DFT results

compound	symmetry	method	result
ZrIrAgAl	F-43m	HSE12s	calculated band gap 0.00 eV
barium samarium zirconium oxide (Ba2SmZrO6)	C2/m	DFT-PBEsol	θD^el 366.1 K